Computed values

According to r²SCAN-D4//rev-vdW-DF2, solid Sc(C11H20NO2)3 (C11H20NO2 has SMILES COCCN=C(C)C=C([O-])C(C)(C)C) (hypothetical molecular crystal, P-1, primitive cell containing 2 f.u., structure prototype: the Er analog) (remark: the same calculation in rev-vdW-DF2 missed its lab check on differences between like compounds) has a static energy of sublimation ΔE_sub, phonons and molecular vibrations excluded of 156.6 kJ/mol, an enthalpy of sublimation at 298 K, estimated as the static sublimation energy minus 2RT of 151.6 kJ/mol and a DFT-D4 dispersion term in the electronic sublimation energy of 121.5 kJ/mol. At the r²SCAN+rVV10 level, GaMe3 adsorbed on α-cristobalite SiO2(101) with 4.9 OCH3 per nm² (adsorbed as the whole molecule, 0.61 per square nanometre) (remark: at best metastable, as a reacted form is lower in r2SCAN+rVV10) shows a surface distortion energy of 0.21 eV, a distortion energy of the adsorbate, E_dist,ads of 0.12 eV, an E_int between the deformed adsorbate and surface of -1.07 eV and a ΔEc,nl on adsorption (nonlocal dispersion term) of -0.40 eV. At the LDA level, a bilayer of MoSiGeN4 (N-Ge-N-Mo-N-Si-N from the bottom) on MoSi2N4 in AbBcBbA AcCbCcA stacking (sites labeled bottom to top, uppercase for anions and lowercase for cations, strained to the same lattice parameter) (remark: not checked against measurements) shows a stacking energy relative to AbBcBbA BaAcAaB of 62.33 meV per unit cell, a spacing of the atomic planes bounding the van der Waals gap of 3.552 angstrom and an electrostatic potential offset between vacuum plateaus (top minus bottom) of 556.1 mV. At the r²SCAN+rVV10//rev-vdW-DF2 level, the reaction Ni(tmeda)Cl* + Al(CH3)3Cl* → Ni(tmeda)(CH3)Cl* + Al(CH3)2Cl* on Al-terminated NiAl(100) (tmeda: tetramethylethylenediamine) (remark: this method puts whole depositions too far uphill; a bond is so stretched that an adsorbate may be little more than its pieces) shows a reaction energy with each species adsorbed separately of 0.68 eV. According to r²SCAN+rVV10, Re cluster with 3 atoms on Ir(111) (lowest-energy structure found, unreacted with the surface) (remark: this method missed its lab check) has a −E_form per atom of the adsorbed cluster, relative to isolated adatoms (positive = stable) of 0.78 eV, a binding energy of one atom to the rest of the adsorbed cluster, relative to an isolated adatom (positive if bound) of 1.65 eV, a formation energy per metal atom (reference: bulk metal) of 1.63 eV and an average binding energy per atom of the supported cluster, free-atom reference (positive = bound) of 6.33 eV. At the ωB97M-V/SMD//B3LYP-D4 level, SiH2F-SiH3 + HF2⁻ + NH4⁺ (aqueous Si–Si cleavage, Si cluster model) (3 additional explicit water molecules, 1 M preassociated etchant, associative pathway) (remark: this method missed its lab check) shows an E_elec(PC) rel. to isolated reactants of -173.8 kJ/mol. According to LAK on r²SCAN geometries, an O atom (bonded to 4 Zn; 3.91 Å from the defect) at interstitial H (charge +1; as a hydroxyl; nearest metals Zn at 2.4 Å, Ga at 2.5 Å, Zn at 2.6 Å, Zn at 2.6 Å and Zn at 2.8 Å) in amorphous Ga-Zn oxide (Ga:Zn = 1:5) (remark: such values missed their lab check; a learned potential made the glass; includes a lasting rearrangement of the glass; the sign means little, as η is near 1) has a nuclear quadrupole coupling constant C_Q of ¹⁷O of 2.21 MHz. According to r²SCAN, vacancy-compensated N-doped HfO2 (monoclinic, P21/c) with 3.12% N on anion sites and 1.56% vacancies on O sites (constrained to polar-phase (001) (ε_biaxial = -2%), own most stable orientation, Hf32O61N2 per cell) (remark: not checked against measurements) has an average low-frequency dielectric constant at constant strain of 16.8, a static permittivity normal to the film at fixed strain, with its long axis along the film's normal and its twofold axis in the film's plane of 15.0, an average high-frequency dielectric constant ε∞ of 4.65, a smallest eigenvalue of the static εr tensor at zero strain change of 14.4, an intermediate principal low-frequency dielectric constant at constant strain, ionic plus electronic of 17.9 and a maximum principal value of the clamped static dielectric tensor (constant strain) of 18.1. According to PBEsol at r²SCAN's lattice, the O_i–Ge_La center in hexagonal La2O3 (P-3m1, no. 164) (charge -1, C1 but nearly Cs symmetry, local vibrational mode: the 3rd highest of 5, mostly of atoms other than the defect's O) (remark: its lab check passed, but had no case like this; the structure may be metastable in r2SCAN; the structure changed as it relaxed) has a ν_harm of 622 cm⁻¹. According to HSE06, the Ta_Zr–Sc_Zr center in monoclinic ZrO2 (P21/c, no. 14) (charge -1, spin 1/2, about C1 symmetry, nucleus: Zr with 7 O at 2.06 to 2.26 Å, 3.47 Å from the atom with the most spin) has a site spin magnetisation (Voronoi-cell integration) of 0.013 electrons, a s-projected spin magnetization within the atom's PAW sphere of 0.002 electrons and a Nd↑ − Nd↓ in the atom's PAW sphere of 0.009 electrons. At the LAK ΔSCF on r²SCAN geometries level, a Ga atom (with a share of the trapped electrons; neighbours O at 1.88, 1.92 and 2.06 Å; nearest metal Zn at 2.41 Å; 2.23 Å from the defect) at an O vacancy (charge 0; the missing O was bonded to 2 Ga and 2 Zn; nearest metals Zn at 2.1 Å, Ga at 2.2 Å, Ga at 2.2 Å, Zn at 2.3 Å and Ga at 3.5 Å) in amorphous Ga-Zn oxide (Ga:Zn = 2:1) (remark: not checked against measurements; a learned potential made the glass) shows a Ga 2p BE shift vs. mean Ga BE of the defect-free film of -0.81 eV. According to a mean-field microkinetic model on optB88-vdW//rev-vdW-DF2 (worse than guessing on published processes), TiI4/SiH2Cl2 thermal ALD of Ti5Si3 (TiI4 dosed first) on Si/Ti-terminated Ti5Si3(0001) (doses: 10 Pa for 2 s then 100 Pa for 10 s, with 5 s purges) (remark: this model missed its lab check; some by-products' volatility is assumed; etching; that may be false, as this functional puts deposition too far uphill; the amount may depend on the film's assumed reach) has a net number of Si atoms deposited per unit area per cycle at 300 °C of -5.6 atoms/nm², a net number of Ti atoms deposited per unit area per cycle at 300 °C of -9.4 atoms/nm², a net number of Si atoms deposited per unit area per cycle at 400 °C of -5.6 atoms/nm² and a net number of Ti atoms deposited per unit area per cycle at 400 °C of -9.4 atoms/nm². At the r²SCAN+rVV10 level, the band of the Al-O stretch of O bonded to Al and two Zn (one mode per cell) at the reacting site after the step O-H* + O-AlCl2* → (O)2AlCl* + HCl (earlier: AlCl3 monomer binds at O-H and loses Cl as HCl) on a-InGaZnO4 terminated by OH at an areal density of 6.9 nm⁻² (cell area 1.2 nm²) (remark: not checked against measurements; one small patch, and a learned potential made the glass; other bonds also changed, which the equation doesn't show; the product may have lower forms) shows an integrated IR absorption intensity per cell, polarised along the surface normal of 15 km/mol. At the r²SCAN+rVV10//rev-vdW-DF2 level, BH3* + I* → BH2* + HI* on Mo(321) (6.3 I/nm² precoverage) (surface cell area 1.11 nm²) (remark: the same calculation in rev-vdW-DF2 missed its lab check on clean surfaces' barriers; an adsorbed state may be short-lived; the barrier may be too high, as the path starts above the reactants' lowest state; the layer rearranges into a higher form than its reference, and a lower one may exist) shows an Ea,rev (from separately adsorbed products) of 1.02 eV. At the DD-RSH-CAM level, a substitutional vanadium impurity at the zinc site in zinc-blende ZnS (remark: this method missed its lab check on levels) shows a 300 K emission peak width (FWHM) for capture of a VBM hole by the 0 charge state of 0.41 eV. At the rev-vdW-DF2 level, Ru(PF3)2 adsorbate on RuSi(110) in the CsCl structure, terminated by both Ru and Si, carrying 6.2 preadsorbed P per nm² (surface cell area 0.97 nm²) (remark: this method missed its lab check on clean surfaces; the surface itself rearranges; the layer rearranges into a higher form than its reference, and a lower one may exist) shows a formation energy referenced to solid Ru and gas-phase HF, PH3 and H2 of -4.67 eV and a change in adsorption energy relative to the clean surface (positive = weaker binding) of -0.19 eV. According to HISS, an unbroken Si–O bond near the interface of HfO2/SiO2 on (110) silicon (1.0 Å into the amorphous SiO2 from interface 1, the upper (110) face of Si against SiO2, total charge 0, reaction: among the atoms of Si-O + H2O, a step that breaks O-H and forms O-H, O-Hf and Si-O) (remark: one path at one site in one model; a more direct path may be much lower; an end point may not be fully relaxed; may include a change elsewhere in the stack; not checked against measurements) has an energy at the top of the minimum-energy path relative to the unreacted neutral site and isolated H2O of 1.09 eV. At the HSE06 on r²SCAN+rVV10 geometries level, α-PbO2-type TiO2 with 4 Sb for Ti and 1 Ti vacancy in 12 formula units (stress-free P1 structure, lowest-energy arrangement identified) (remark: not checked against measurements; the α-PbO2-type cell's phonons weren't tested) shows a computed band gap of 4.1 eV. At the rev-vdW-DF2 level, the elementary step Si3H8* → SiH3SiH2* + SiH3* over Si/Ti-terminated C54-TiSi2(131) with lattice axes ordered a < b < c (remark: not checked against measurements; an adsorbate has partly split) shows a reaction energy with each species adsorbed separately of -1.36 eV. At the PBEsol level, perovskite SrTiO3 with 1 Nd for Sr and 1 Al for Ti in 8 formula units (one quasi-random cell, stress-free, space group P1, pseudocubic axes a ≤ b ≤ c, single domain at 0 K and fixed strain) (remark: the same calculation in r2SCAN+rVV10 missed its lab check; the cell is polar, so this may be a frozen ferroelectric's response; omits the quantum motion that keeps real SrTiO3 non-polar) shows a mean static relative permittivity of 213, a static dielectric tensor component εaa of 296, a static dielectric tensor component εbb of 173 and an εc(0) of 169. According to HSE06, the V_N–Y_Al center in AlN (charge 0, spin 1/2, about Cs symmetry, nucleus: N with 3 Al at 1.86 to 1.87 Å and 1 Y at 2.26 Å, 2.26 Å from the atom with the most spin) has an a_iso(¹⁴N) of -0.40 MHz, a ¹⁴N anisotropic hyperfine constant b (A∥ = a + 2b) of 0.90 MHz, a CQ(¹⁴N) of -0.81 MHz, a η of 0.12, a site spin magnetisation (Voronoi-cell integration) of 0.021 electrons and a spin-up minus spin-down p occupation in the atom's PAW sphere of 0.005 electrons. According to RPBE//rev-vdW-DF2, the reaction Ru(hfac)2(CO)2* → Ru(CF3C(O)CC(CF3)O)(hfac)(CO)2* + H* on Ru(0001) precovered with 0.6 hfac per nm² (1.59 nm² cell, hfac: hexafluoroacetylacetonate) (remark: any barrier to entering the layer is left out) has an apparent activation energy relative to the gas-phase reactant of 2.69 eV. According to PBEsol on HSE06 geometries, the La_Zr–F_O center in ordered Hf0.5Zr0.5O2 (Pc, no. 7) (polar orthorhombic phase, Hf and Zr in alternate (001) planes, charge -1, spin 1/2, on the O site with 1 Hf and 2 Zr at a mean 2.11 Å, about C1 symmetry, nucleus: Hf with 7 O at 2.04 to 2.25 Å, 3.48 Å from the atom with the most spin) (remark: this charge is never the stable one) has a site spin magnetisation (Voronoi-cell integration) of 0.010 electrons. According to PBEsol, the band of the O-H stretch of weakly hydrogen-bonded OH bonded to two Al (the lower in wavenumber of 2 such; one mode per cell) at the reacting site before the step O-SiMe3* + Al2Me6 → O-Al2Me5* + SiMe4 (earlier: SiMe3(NMe2) binds at O-H and loses NMe2 as HNMe2) on hydroxylated α-Al2O3(0001) surface with 15.3 bridging OH groups per nm² (cell area 1.4 nm²) (remark: not checked against measurements; rough, from few k-points) has an IIR per cell (in-plane, x + y) of 47 km/mol. According to HSE06, Pt_Ge in Ge (at the measured lattice, charge -1, spin 1/2, about Cs symmetry, nucleus: Ge with 4 Ge at 2.45 to 2.49 Å, 3.85 Å from the atom with the most spin, mean of 2 alike) (remark: sensitive to the k-mesh; rough, as it's sensitive to the k-mesh; the isotropic part lacks core polarization) has a ⁷³Ge A-tensor principal component with the smallest absolute value of -10.7 MHz, a germanium-73 hyperfine tensor eigenvalue with the middle absolute value of -10.9 MHz and a ⁷³Ge A-tensor eigenvalue of largest magnitude of -13.9 MHz. At the RPBE ΔSCF on r²SCAN+rVV10 geometries level, an N atom (in a molecule with no bond to the surface; bonded to 2 C and Si) of intact adsorbed SiH3(NiPr2) on Rh(111) (clean surface) (θ = 1.01 nm⁻²) (remark: not checked against measurements; at best metastable, as a reacted form is lower; the hole is probably overscreened in this small cell) shows a ΔBE(N 1s) vs. N bonded to 2 C and Si in SiH3(NiPr2)(g) (adsorbate-free surface work function added) of -0.70 eV. According to rev-vdW-DF2, the reaction Ta((CH3)3CN)(HN(CH3)2)(N(CH3)2)2N* → Ta((CH3)3CN)(N(CH3)2)2N* + HN(CH3)2* on N-terminated ε-TaN(10-11) (remark: this method puts whole depositions too far uphill) has a reaction energy with each species adsorbed separately of -1.59 eV. According to HSE06, O on N's site next to a vacancy of N in wurtzite GaN (P63mc) (charge +1, spin 1/2, about Cs symmetry, nucleus: Ga with 3 N at 1.94 to 1.98 Å, 2.91 Å from the atom with the most spin) has a CQ(⁶⁹Ga) of 33.6 MHz, a η of 0.23, a site spin magnetisation (Voronoi-cell integration) of 0.053 electrons, a s-projected spin magnetization within the atom's PAW sphere of 0.002 electrons, a spin-up minus spin-down p occupation in the atom's PAW sphere of 0.007 electrons and a Nd↑ − Nd↓ in the atom's PAW sphere of 0.010 electrons. At the PBEsol level, C at a vacancy of Al near Al on Zr's site in Zr4Al3 (P6/mmm, no. 191) (substituting one 2d Zr atom) (remark: not checked against measurements) shows a defect formation energy relative to the lowest-energy C site at the Zr-rich limit where a native defect becomes spontaneous of 3.04 eV, a defect formation energy relative to the lowest-energy C site at the Al-rich limit where a native defect becomes spontaneous of 1.85 eV and a ΔEf relative to the most stable C site (midpoint chemical potentials) of 2.44 eV. At the PBE0-D3(BJ) on r²SCAN+rVV10 geometries level, the reaction Si-H + CH3OH → Si-OCH3 + H2 of one molecule with one Si-H bond in amorphous Si:H at 10 at.% H concentration (cell composition H12Si108) (cleaving one typical 1.5 Å bond, attacked Si center with r_Si–H = 1.50 Å and r_Si–Si = 2.33/2.35/2.48 Å, leaving H coordinated by 1 Si) (remark: not checked against measurements; a learned potential made the glass; some cells of the glass have a lower form) shows a reactant complex energy with respect to the isolated molecule and the empty glass of -0.24 eV. According to LDA on r²SCAN+rVV10 geometries, (001)-oriented polar orthorhombic ZrO2 (space group Pca2_1) between short-circuited titanium-terminated TiN(111) electrodes (8 cation planes thick, rock-salt TiN strained to fit the film, abrupt single-domain model, polarization counted from cubic fluorite, with 1/2 O removed and 1/2 F added for each outermost cation at its top interface, polarized away from the top interface) (remark: not checked against measurements; a band edge is near the Fermi level in r2SCAN+rVV10, so carriers may spill into the film) has an E⊥ in the film (normal to the film plane, negative if opposing P) of -2.0 MV/cm. According to HSE06 on r²SCAN geometries, an In atom (bonded to 5 O; 3.16 Å from the defect) at interstitial H (charge +1; as a hydroxyl; nearest metals Zn at 2.5 Å, Zn at 2.5 Å, Ga at 2.5 Å, In at 2.7 Å and In at 3.2 Å) in amorphous indium gallium zinc oxide with an atomic ratio of In:Ga:Zn = 2:1:2 (remark: such values missed their lab check, which had only other elements; a learned potential made the glass) has a ¹¹⁵In nuclear quadrupole coupling constant (C_Q) of -274 MHz.